DFT results

LiTaCoAl in F-43m, neutral Al vacancy, 32-atom cell, from the pure elements / r2SCAN meta-GGA / formation energy 4.93 eV
orthorhombic MoV3 in #63, (010) slab, 12.6-Å-thick slab / PET-OMAD-S (machine-learned potential) / surface energy 2.65 J/m2